In3MnZr5 [P63/mcm, No. 193]; DFT (r2SCAN); magnetic moment: 0.00 μB per atom
AgMgSb [F-43m, No. 216]; DFT (PBE); magnetic moment: 0.00 μB per atom
Ga3HfNi4 [P4/mmm, No. 123]; DFT (r2SCAN); magnetic moment: 0.00 μB per atom
Ba2Sb [Pnma, No. 62]; r²SCAN+rVV10; magnetic moment: 0.33 μB per atom